{"compound": "pristine W(110)", "system": "reaction HfCp(NMe2)3 → C11H22HfN3* + H* (by C-H scission; HfCp(NMe2)3 = (cyclopentadienyl)tris(dimethylamido)hafnium) at a full inhibitor layer of butyl(dimethylamino)dimethylsilane (bound by SiMe2(nBu)(NMe2) → SiC8H20N* + ½ H2; 2.0 per nm²), less one molecule per cell,, cell footprint 1.48 nm²", "method": "r²SCAN+rVV10", "C–H distance of the forming or breaking bond in the activated complex [Å]": 1.54, "H–W distance of the forming or breaking bond in the activated complex [Å]": 1.86, "C–W distance of the forming or breaking bond in the activated complex [Å]": 3.51}
{"compound": "bare Ru(0001)", "system": "reaction Ru(EtCp)2 → C14H17Ru* + H* (by C-H scission; Ru(EtCp)2 = bis(ethylcyclopentadienyl)ruthenium) at a full inhibitor layer of hexamethyldisilazane (bound by SiMe3(NHSiMe3) → Si2C6H18N* + ½ H2; 1.9 per nm²), 1.57 nm² cell", "method": "r²SCAN+rVV10", "C–H distance of the forming or breaking bond in the activated complex [Å]": 1.58, "H–Ru distance of the forming or breaking bond in the activated complex [Å]": 2.64, "C–Ru distance of the forming or breaking bond in the activated complex [Å]": 2.33}